Simulation summary

Calculations on Ga₇AlSb₈ (F4̄3m, No. 216) with r2SCAN+rVV10 yield a magnetic moment of 0.00 μB per atom.